First-principles data

1. MgAg2In (#225), on the lattice of MgAg2Cd: r2SCAN+rVV10 density of states within about 0.2 eV of the Fermi level 0.194 states/eV per atom, mean Fermi velocity 14.70 10⁵ m/s
2. PtF2 (platinum(II) fluoride) (#136): PBEsol density of states within about 0.2 eV of the Fermi level 0.744 states/eV per atom
3. Mn4SeTe3 (P4mm): optB88-vdW (remark: not the ground state) density of states within about 0.2 eV of the Fermi level 0.732 states/eV per atom, spin polarisation near the Fermi level 50.70 %, largest spin moment on one atom 1.669 μB
4. Nb2C (niobium hemicarbide) (#164), +0.5% biaxial strain in the (0001) plane: PBE density of states within about 0.2 eV of the Fermi level 0.499 states/eV per atom, energy relative to the unstrained cell 1.076 meV/atom, mean in-plane stress, positive in tension 2.276 GPa
5. FeSbSe4, two-dimensional crystal: PBE (remark: not the ground state) density of states within about 0.2 eV of the Fermi level 0.701 states/eV per atom, spin polarisation near the Fermi level -35.95 %, mean in-plane Young's modulus of the sheet 32.86 N/m, largest spin moment on one atom 1.748 μB
6. TaNbP2 (P-6m2): revPBE density of states within about 0.2 eV of the Fermi level 0.171 states/eV per atom, mean Fermi velocity 3.666 10⁵ m/s
7. TaPbS2 (#194): PBE+SOC (remark: doubtful) density of states within about 0.2 eV of the Fermi level 0.372 states/eV per atom
8. TaZn2 (Cmmm): LDA density of states within about 0.2 eV of the Fermi level 0.298 states/eV per atom
9. Cu5NiSn2 (#38): WC density of states within about 0.2 eV of the Fermi level 0.399 states/eV per atom
10. Ir2Si (P63/mmc): PBEsol density of states within about 0.2 eV of the Fermi level 0.502 states/eV per atom
11. SiSn (Cm), +1.5% biaxial strain in the (001) plane, other dimensions held: PBEsol density of states within about 0.2 eV of the Fermi level 0.073 states/eV per atom, energy relative to the unstrained cell 5.181 meV/atom, mean in-plane stress, positive in tension 2.017 GPa
12. beta-tin elemental silicon (#141): GFN1-xTB (tight binding) density of states within about 0.2 eV of the Fermi level 0.524 states/eV per atom, mean Fermi velocity 8.162 10⁵ m/s
13. Ge2Ga2Se5 (#164): rVV10 density of states within about 0.2 eV of the Fermi level 0.183 states/eV per atom
14. SrTiNi2Bi2 (#160), -1.6% biaxial strain in the (0001) plane: PBEsol density of states within about 0.2 eV of the Fermi level 0.355 states/eV per atom, energy relative to the unstrained cell 5.364 meV/atom, mean in-plane stress, positive in tension -2.292 GPa
15. Fe2Mn3Ni3 (#115), on the lattice of Fe2Pt3Ni3: SCAN density of states within about 0.2 eV of the Fermi level 0.721 states/eV per atom, spin polarisation near the Fermi level -51.34 %, largest spin moment on one atom 3.731 μB
16. W3Mo4 (#160): PBEsol density of states within about 0.2 eV of the Fermi level 0.545 states/eV per atom
17. Zr2TaN3 (P-3m1): LDA density of states within about 0.2 eV of the Fermi level 0.374 states/eV per atom
18. CaBe2Ge2-type SrPd2Sb2: r2SCAN density of states within about 0.2 eV of the Fermi level 0.438 states/eV per atom
19. MnCrB7C (#6): PBE density of states within about 0.2 eV of the Fermi level 0.277 states/eV per atom, spin polarisation near the Fermi level -0.44 %, largest spin moment on one atom 0.513 μB
20. Ta2RuN3 (#174): revPBE density of states within about 0.2 eV of the Fermi level 0.704 states/eV per atom
21. Sn4SiGe3 (Cm), -3% biaxial strain in the (001) plane: PBEsol density of states within about 0.2 eV of the Fermi level 0.123 states/eV per atom, energy relative to the unstrained cell 17.18 meV/atom, mean in-plane stress, positive in tension -3.229 GPa
22. ScCu2PS2 (#139): PBEsol density of states within about 0.2 eV of the Fermi level 0.732 states/eV per atom
23. SnCdSeTe (#160): r2SCAN density of states within about 0.2 eV of the Fermi level 0.074 states/eV per atom
24. GaAs (P63/mmc): PBE density of states within about 0.2 eV of the Fermi level 0.443 states/eV per atom, mean Fermi velocity 8.524 10⁵ m/s, energy relative to the zinc blende structure 353.8 meV/atom